Si (space group P21/m) by r²SCAN -> static dielectric constant 11.9 [experiment: Si (Fd-3m): static permittivity = 11.7 (300 K)]
Rb3BP2 (space group No. 15) by r2SCAN and r2SCAN+rVV10 -> static dielectric constant 7.8